We ran r2SCAN on CsGaSe$_2$ in C2, no. 5 and found that its a-axis length is 13.09 Å, its b lattice parameter is 7.636 Å, its unit-cell edge length c is 6.284 Å, its crystal density is 3.820 g/cm^3, its mean NN distance is 2.721 Å and its ∠(a, c) of the conventional cell is 93.72 degrees.
When ilmenite-type ZnTiO$_3$ in R-3, no. 148 (+2.4% biaxial strain in the (0001) plane) is calculated with r2SCAN, the a-axis length is 5.193 Å, the unit-cell edge length c is 13.61 Å, the crystal density is 5.055 g/cm^3, the mean NN distance is 1.921 Å, the d$_{min}$(Zn–first shell) is 2.042 Å and the maximum first-shell Zn–neighbour separation r$_{max}$ is 2.264 Å. Measurements on unstrained ZnTiO3 (R-3) find a density of 5.16 g/cm³. Measurements on unstrained ZnTiO3 (ilmenite, R-3) find a = 5.079, c = 13.927 Å.
We ran r²SCAN+D3(BJ) on AsP in P-3m1, no. 164 and found that its a-axis length is 3.435 Å, its unit-cell edge length c is 8.983 Å, its crystal density is 3.830 g/cm^3, its mean NN distance is 2.368 Å, its d$_{min}$(P–first shell) is 2.368 Å and its maximum first-shell P–neighbour separation r$_{max}$ is 2.368 Å.
We ran r2SCAN on hexagonal PdTe (-1.5% uniaxial strain along [0001]) and found that its a-axis length is 4.204 Å, its unit-cell edge length c is 5.650 Å, its crystal density is 8.987 g/cm^3, its mean NN distance is 2.808 Å, its d$_{min}$(Pd–first shell) is 2.808 Å and its maximum first-shell Pd–neighbour separation r$_{max}$ is 2.825 Å. Experiment gives unstrained PdTe (NiAs type, P63/mmc) a = 4.135, c = 5.674 Å. Experiment gives unstrained PdTe (kotulskite, nickeline type, P63/mmc) a density of 9.18 g/cm³.
When GdOF in R-3m is calculated with PBEsol, the a-axis length is 3.835 Å, the unit-cell edge length c is 19.17 Å, the crystal density is 7.844 g/cm^3, the mean NN distance is 2.339 Å and the average nearest-neighbor distance around Gd (CN = 8) is 2.373 Å. Experiment gives it a = 3.868, c = 19.268 Å (rhombohedral). Experiment gives GdOF (phase not stated) a density of 7.67 g/cm³.
We ran r2SCAN on BeZnSeTe in Pmm2 (+0.5% uniaxial strain along [001]) and found that its a-axis length is 3.972 Å, its b lattice parameter is 4.003 Å, its unit-cell edge length c is 5.713 Å, its crystal density is 5.136 g/cm^3, its mean NN distance is 2.387 Å and its d$_{min}$(Zn–first shell) is 2.465 Å.
When MoSTe in P-6m2, no. 187 is calculated with r²SCAN+D3(BJ), the a-axis length is 3.338 Å, the unit-cell edge length c is 13.25 Å, the crystal density is 6.641 g/cm^3 and the mean NN distance is 2.566 Å.
When LiRhO$_2$ in Fd-3m, no. 227 is calculated with r2SCAN, the a-axis length is 8.477 Å, the crystal density is 6.186 g/cm^3 and the mean NN distance is 2.093 Å.
When zinc-blende CdS in F-43m (+1% biaxial strain in the (111) plane) is calculated with r2SCAN, the a-axis length is 5.905 Å, the crystal density is 4.662 g/cm^3, the mean NN distance is 2.553 Å, the d$_{min}$(S–first shell) is 2.553 Å, the maximum first-shell S–neighbour separation r$_{max}$ is 2.559 Å and the out-of-plane strain ε$_⊥$ for the (111) orientation is -0.918 %. When unstrained CdS (cubic, F-43m) is measured, the density is 4.82 g/cm³. When unstrained CdS (zincblende, F-43m) is measured, a = 5.83 Å (300 K).
When Ti$_2$Nb$_3$CN$_4$ in P-6m2, no. 187 is calculated with PBEsol, the a-axis length is 2.937 Å, the unit-cell edge length c is 13.92 Å, the crystal density is 7.066 g/cm^3 and the mean NN distance is 2.178 Å.
When Mg$_2$V$_2$O$_7$ in C2/m, no. 12 is calculated with r2SCAN, the a-axis length is 6.378 Å, the b lattice parameter is 8.611 Å, the unit-cell edge length c is 4.940 Å, the crystal density is 3.290 g/cm^3, the mean NN distance is 1.773 Å and the ∠(a, c) of the conventional cell is 102.5 degrees. In the lab, Mg2V2O7 (triclinic, P-1) shows a density of 3.1 g/cm³.
When La$_3$AuZn$_2$ in P4/mmm, no. 123 is calculated with r2SCAN, the a-axis length is 3.781 Å, the unit-cell edge length c is 11.15 Å, the crystal density is 7.754 g/cm^3 and the mean NN distance is 3.238 Å.